## In-Ga-Zn oxide (amorphous, 4:2:3 metal atomic ratio), O atom (bonded to 2 In, 1 Ga and 1 Zn; to 1 In, 1 Ga and 1 Zn without the defect; 2.97 Å from the defect) at an O vacancy holding one H (charge -1; as H on metal; the missing O was bonded to 1 In, 1 Ga and 1 Zn; nearest metals Ga at 1.8 Å, Zn at 2.5 Å, In at 2.6 Å, Zn at 3.0 Å and In at 3.5 Å)
HSE06 on r2SCAN geometries results
remark: such values missed their lab check; a learned potential made the glass; it may ionize in a larger cell; metals trap two of the electrons, and in HSE06 such forms are almost never as stable as charge +1
¹⁷O C_Q: 2.67 MHz

## In-Ga-Zn oxide (amorphous, 2:3:1 metal atomic ratio), O atom (bonded to 1 In, 1 Ga and 1 Zn; 3.43 Å from the defect) at an O vacancy holding two H (charge 0; as two H on metals; the missing O was bonded to 2 In and 1 Ga; nearest metals Ga at 1.8 Å, In at 2.1 Å, In at 2.5 Å, Ga at 3.0 Å and Zn at 3.0 Å)
HSE06 on r2SCAN geometries results
remark: such values missed their lab check; a learned potential made the glass
¹⁷O C_Q: -5.58 MHz

## amorphous In-Zn oxide (In:Zn = 1:5), O atom (bonded to 3 Zn; 3.44 Å from the defect) at interstitial H (charge +1; as a hydroxyl; nearest metals Zn at 2.4 Å, Zn at 2.5 Å, Zn at 2.5 Å, Zn at 2.6 Å and In at 2.7 Å)
r2SCAN results
remark: such values missed their lab check; a learned potential made the glass
¹⁷O C_Q: 4.44 MHz
η_Q: 0.84

## a-In-Ga-O (cation ratio In:Ga = 1:2), O atom (bonded to 2 In and 1 Ga; 3.53 Å from the defect) at an O vacancy (charge +2; the missing O was bonded to 2 In and 1 Ga; nearest metals In at 1.6 Å, Ga at 2.6 Å, In at 2.6 Å, Ga at 3.1 Å and Ga at 3.6 Å)
HSE06 on r2SCAN geometries results
remark: such values missed their lab check; a learned potential made the glass; includes a lasting rearrangement of the glass
¹⁷O C_Q: 5.61 MHz

## In-Ga-Zn oxide (amorphous, 1:2:1 metal atomic ratio), O atom (bonded to 1 In and 2 Ga; to 2 In and 1 Ga without the defect; 3.23 Å from the defect) at an O vacancy (charge +2; the missing O was bonded to 2 In, 1 Ga and 1 Zn; nearest metals Ga at 2.1 Å, In at 2.3 Å, Zn at 2.6 Å, In at 3.1 Å and Zn at 3.3 Å)
HSE06 on r2SCAN geometries results
remark: such values missed their lab check; a learned potential made the glass
¹⁷O C_Q: -4.97 MHz

## a-Ga-Zn-O (cation ratio Ga:Zn = 1:1), O atom (bonded to 1 Ga and 3 Zn; 3.63 Å from the defect) at an O vacancy (charge +2; the missing O was bonded to 2 Ga and 1 Zn; nearest metals Ga at 3.0 Å, Zn at 3.0 Å, Ga at 3.0 Å, Ga at 3.0 Å and Ga at 3.7 Å)
LAK on r2SCAN geometries results
remark: such values missed their lab check; a learned potential made the glass; includes a lasting rearrangement of the glass
¹⁷O C_Q: -3.45 MHz

## amorphous In-Ga-Zn oxide (In:Ga:Zn = 3:1:1), O atom (bonded to 3 In; 3.69 Å from the defect) at interstitial H (charge -1; as a hydroxyl; nearest metals Zn at 2.4 Å, Zn at 2.7 Å, In at 2.7 Å, In at 2.9 Å and In at 2.9 Å)
LAK on r2SCAN geometries results
remark: such values missed their lab check; a learned potential made the glass; metals trap two of the electrons, and in HSE06 such forms are almost never as stable as charge +1; includes a lasting rearrangement of the glass; the sign means little, as η is near 1
¹⁷O C_Q: 4.37 MHz

## amorphous Ga-Zn oxide (Ga:Zn = 2:1), O atom (bonded to 2 Ga and 2 Zn; 3.85 Å from the defect) at an O vacancy holding two H (charge +2; as one H on metal and a hydroxyl; the missing O was bonded to 2 Ga and 1 Zn; nearest metals Ga at 1.7 Å, Zn at 2.0 Å, Ga at 2.5 Å, Zn at 2.9 Å and Ga at 3.1 Å)
r2SCAN results
remark: such values missed their lab check; a learned potential made the glass; includes a lasting rearrangement of the glass
¹⁷O C_Q: 2.80 MHz
η_Q: 0.71

## a-In-Zn-O (cation ratio In:Zn = 5:1), O atom (bonded to 3 In and 1 Zn at 1.99 to 2.29 Å), sample 4, generated by quenching, no defect introduced
r2SCAN with semicore states results
remark: such values missed their lab check; a learned potential made the glass; the sign means little, as η is near 1
¹⁷O C_Q: 2.42 MHz

## non-crystalline In2O3, O atom (bonded to 4 In at 2.13 to 2.19 Å), sample 7, generated by quenching, no defect introduced
r2SCAN with semicore states results
remark: such values missed their lab check; a learned potential made the glass
¹⁷O C_Q: -2.49 MHz

## amorphous InGaZnO4 generated with a cooling rate of 270 K/ps, O atom (bonded to 2 Ga and 1 Zn; 3.34 Å from the defect) at an O vacancy with one H 2.3 Å away (charge -1; as H on metal; the missing O was bonded to 2 In and 2 Zn; the metals nearest to the vacant site are Zn at 1.6 Å, In at 1.8 Å, Zn at 1.9 Å, In at 2.3 Å and Ga at 3.4 Å)
LAK on r2SCAN geometries results
remark: such values missed their lab check; a learned potential made the glass; it may ionize in a larger cell; metals trap two of the electrons, and in HSE06 such forms are almost never as stable as charge +1
¹⁷O C_Q: 5.26 MHz

## In-Ga-Zn oxide (amorphous, 3:2:1 metal atomic ratio), O atom (bonded to 2 In, 1 Ga and 1 Zn; 3.93 Å from the defect) at interstitial H (charge -1; as a hydroxyl; nearest metals Ga at 2.4 Å, Ga at 2.5 Å, In at 2.6 Å, In at 2.9 Å and Ga at 3.3 Å)
LAK on r2SCAN geometries results
remark: such values missed their lab check; a learned potential made the glass; metals trap two of the electrons, and in HSE06 such forms are almost never as stable as charge +1
¹⁷O C_Q: 2.95 MHz

## In-Ga-Zn oxide (amorphous, 2:1:3 metal atomic ratio), O atom (bonded to 1 Ga and 2 Zn; 1.79 Å from the defect) at interstitial H (charge -1; as a hydroxyl; nearest metals Zn at 2.4 Å, Ga at 2.4 Å, Zn at 2.4 Å, Zn at 2.7 Å and Ga at 3.1 Å)
HSE06 on r2SCAN geometries results
remark: such values missed their lab check; a learned potential made the glass; it may ionize in a larger cell; metals trap two of the electrons, and in HSE06 such forms are almost never as stable as charge +1
¹⁷O C_Q: 3.44 MHz

## In-Ga-Zn oxide (amorphous, 4:1:1 metal atomic ratio), O atom (bonded to 2 In and 1 Ga at 1.81 to 2.22 Å), sample 5, generated by quenching, no defect introduced
r2SCAN with semicore states results
remark: such values missed their lab check; a learned potential made the glass
¹⁷O C_Q: 4.43 MHz

## a-In-Zn-O (cation ratio In:Zn = 1:3), O atom (bonded to 2 In and 1 Zn at 1.95 to 2.13 Å), sample 6, generated by quenching, no defect introduced
LAK on r2SCAN geometries results
remark: such values missed their lab check; a learned potential made the glass
¹⁷O C_Q: 3.63 MHz

## amorphous Ga-Zn oxide (Ga:Zn = 5:1), O atom (bonded to 2 Ga and 1 Zn; to 2 Ga and 2 Zn without the defect; 1.88 Å from the defect) at an O vacancy holding two H (charge +2; as one H on metal and a hydroxyl; the missing O was bonded to 3 Ga; nearest metals Ga at 1.8 Å, Ga at 2.0 Å, Ga at 2.2 Å, Ga at 3.1 Å and Zn at 3.6 Å)
LAK on r2SCAN geometries results
remark: such values missed their lab check; a learned potential made the glass
¹⁷O C_Q: 5.24 MHz

## a-In-Ga-O (cation ratio In:Ga = 2:1), O atom (bonded to 3 In and 1 Ga at 1.96 to 2.41 Å), sample 7, generated by quenching, no defect introduced
LAK on r2SCAN geometries results
remark: such values missed their lab check; a learned potential made the glass
¹⁷O C_Q: 1.84 MHz

## amorphous In-Ga-Zn oxide (In:Ga:Zn = 1:3:2), O atom (bonded to 1 In and 2 Ga; 3.69 Å from the defect) at interstitial H (charge +1; as a hydroxyl; nearest metals Ga at 2.4 Å, Zn at 2.6 Å, In at 3.0 Å, Ga at 3.1 Å and Zn at 3.3 Å)
LAK on r2SCAN geometries results
remark: such values missed their lab check; a learned potential made the glass; the sign means little, as η is near 1
¹⁷O C_Q: 4.34 MHz

## In-Ga-Zn oxide (amorphous, 1:1:4 metal atomic ratio), O atom (bonded to 1 In, 1 Ga and 1 Zn at 1.84 to 2.11 Å), sample 6, generated by quenching, no defect introduced
LAK on r2SCAN geometries results
remark: such values missed their lab check; a learned potential made the glass
¹⁷O C_Q: 3.82 MHz

## non-crystalline Ga2O3, O atom (neighbours Ga at 1.82 Å (which has 4 O), Ga at 1.83 Å (4 O), Ga at 2.18 Å (5 O); 2.43 Å from the defect) at an O vacancy (charge +2; the missing O was bonded to 3 Ga; nearest metals Ga at 1.9 Å, Ga at 2.1 Å, Ga at 2.4 Å, Ga at 3.5 Å and Ga at 3.5 Å)
HSE06 on r2SCAN geometries results
remark: such values missed their lab check; a learned potential made the glass
¹⁷O C_Q: 6.96 MHz
η_Q: 0.06

## In-Ga-Zn oxide (amorphous, 2:1:2 metal atomic ratio), O atom (bonded to 3 In and 1 Ga; 3.98 Å from the defect) at an O vacancy (charge +2; the missing O was bonded to 1 In, 1 Ga and 1 Zn; nearest metals Ga at 1.9 Å, Zn at 2.0 Å, In at 2.6 Å, Ga at 3.3 Å and Ga at 3.3 Å)
r2SCAN results
remark: such values missed their lab check; a learned potential made the glass; includes a lasting rearrangement of the glass
¹⁷O C_Q: -2.66 MHz
η_Q: 0.68

## a-In-Zn-O (cation ratio In:Zn = 2:1), O atom (bonded to 3 In and 1 Zn; to 2 In and 1 Zn without the defect; 2.95 Å from the defect) at interstitial H (charge -1; as H on metal; nearest metals In at 1.8 Å, In at 1.9 Å, In at 3.0 Å, In at 3.4 Å and Zn at 3.7 Å)
HSE06 on r2SCAN geometries results
remark: such values missed their lab check; a learned potential made the glass; usually not the lowest form at this charge; includes a lasting rearrangement of the glass
¹⁷O C_Q: -2.31 MHz

## a-In-Zn-O (cation ratio In:Zn = 1:2), O atom (neighbours Zn at 1.91 Å (which has 4 O), Zn at 1.98 Å (5 O), In at 2.06 Å (3 O); 1.89 Å from the defect) at an O vacancy with one H 4.2 Å away (charge -1; as H on metal; the missing O was bonded to 2 In and 2 Zn; the metals nearest to the vacant site are In at 1.6 Å, Zn at 2.0 Å, Zn at 2.5 Å, In at 3.1 Å and Zn at 3.3 Å)
LAK on r2SCAN geometries results
remark: such values missed their lab check; a learned potential made the glass; it may ionize in a larger cell; metals trap two of the electrons, and in HSE06 such forms are almost never as stable as charge +1
¹⁷O C_Q: 4.46 MHz
η_Q: 0.46

## In-Ga-Zn oxide (amorphous, 1:4:1 metal atomic ratio), O atom (bonded to 3 Ga; 2.72 Å from the defect) at an O vacancy holding two H (charge +2; as one H on metal and a hydroxyl; the missing O was bonded to 2 Ga and 1 Zn; nearest metals Ga at 1.9 Å, Ga at 2.2 Å, Zn at 2.6 Å, Ga at 3.0 Å and Ga at 3.6 Å)
HSE06 on r2SCAN geometries results
remark: such values missed their lab check; a learned potential made the glass
¹⁷O C_Q: 6.13 MHz

## a-In-Zn-O (cation ratio In:Zn = 1:1), O atom (bonded to 2 In and 2 Zn; 3.82 Å from the defect) at interstitial H (charge +1; as a hydroxyl; nearest metals Zn at 2.5 Å, Zn at 2.5 Å, In at 2.6 Å, Zn at 2.9 Å and Zn at 2.9 Å)
LAK on r2SCAN geometries results
remark: such values missed their lab check; a learned potential made the glass
¹⁷O C_Q: 1.67 MHz

## In-Ga-Zn oxide (amorphous, 5:1:3 metal atomic ratio), O atom (neighbours In at 2.05 Å (which has 5 O), Zn at 2.05 Å (4 O), Zn at 2.06 Å (4 O), In at 2.16 Å (5 O); 2.5 Å from the defect) at an O vacancy (charge +2; the missing O was bonded to 2 In and 2 Zn; nearest metals In at 2.3 Å, In at 2.5 Å, Zn at 2.5 Å, Zn at 2.7 Å and Zn at 2.8 Å)
HSE06 on r2SCAN geometries results
remark: such values missed their lab check; a learned potential made the glass; includes a lasting rearrangement of the glass
¹⁷O C_Q: 2.48 MHz
η_Q: 0.50

## amorphous In-Ga-Zn oxide (In:Ga:Zn = 5:1:6), O atom (bonded to 2 In and 2 Zn; 3.37 Å from the defect) at an O vacancy with one H 2.0 Å away (charge -1; as H on metal; the missing O was bonded to 1 In, 1 Ga and 1 Zn; the metals nearest to the vacant site are Zn at 1.6 Å, Ga at 1.7 Å, In at 2.3 Å, Zn at 3.4 Å and In at 3.4 Å)
HSE06 on r2SCAN geometries results
remark: such values missed their lab check; a learned potential made the glass; it may ionize in a larger cell; metals trap two of the electrons, and in HSE06 such forms are almost never as stable as charge +1; the sign means little, as η is near 1
¹⁷O C_Q: 3.47 MHz

## a-In-Ga-O (cation ratio In:Ga = 1:5), O atom (bonded to 2 In and 1 Ga; 3.44 Å from the defect) at interstitial H (charge +1; as a hydroxyl; nearest metals Ga at 2.5 Å, Ga at 2.6 Å, In at 2.8 Å, Ga at 2.8 Å and In at 2.9 Å)
r2SCAN results
remark: such values missed their lab check; a learned potential made the glass
¹⁷O C_Q: 5.68 MHz
η_Q: 0.46

## In-Ga-Zn oxide (amorphous, 10:1:1 metal atomic ratio), O atom (bonded to 4 In at 2.13 to 2.28 Å) (the lower in coupling of 2 such), sample 6, generated by quenching, no defect introduced
r2SCAN with semicore states results
remark: such values missed their lab check; a learned potential made the glass
¹⁷O C_Q: -1.80 MHz

## a-Ga-Zn-O (cation ratio Ga:Zn = 1:5), O atom (bonded to 3 Zn; 3.97 Å from the defect) at an O vacancy holding two H (charge +2; as one H on metal and a hydroxyl; the missing O was bonded to 2 Ga and 1 Zn; nearest metals Ga at 1.7 Å, Zn at 2.0 Å, Ga at 2.9 Å, Zn at 3.0 Å and Ga at 3.3 Å)
HSE06 on r2SCAN geometries results
remark: such values missed their lab check; a learned potential made the glass
¹⁷O C_Q: 5.05 MHz

## In-Ga-Zn oxide (amorphous, 1:1:2 metal atomic ratio), O atom (bonded to 3 Zn; to 1 In and 3 Zn without the defect; 3.26 Å from the defect) at an O vacancy holding one H (charge +1; as H on metal; the missing O was bonded to 1 Ga and 3 Zn; nearest metals Zn at 1.8 Å, Zn at 1.8 Å, Zn at 2.2 Å, Ga at 2.7 Å and Zn at 3.3 Å)
LAK on r2SCAN geometries results
remark: such values missed their lab check; a learned potential made the glass
¹⁷O C_Q: 1.46 MHz

## a-In-Ga-O (cation ratio In:Ga = 1:1), O atom (bonded to 3 In and 1 Ga; 2.85 Å from the defect) at interstitial H (charge +1; as a hydroxyl; nearest metals Ga at 2.4 Å, In at 2.6 Å, In at 2.6 Å, In at 2.7 Å and In at 2.9 Å)
HSE06 on r2SCAN geometries results
remark: such values missed their lab check; a learned potential made the glass
¹⁷O C_Q: 2.92 MHz